Simulation summary

| Formula | Symmetry | Method | Result |
|---|---|---|---|
| FrClF₃ | I4/mmm | hybrid DFT (HSE06) | calculated electronic band gap 4.65 eV |
| NiFeP₂O₈ | R3 | r2SCAN+U | conduction-band effective mass 2.80 m_e |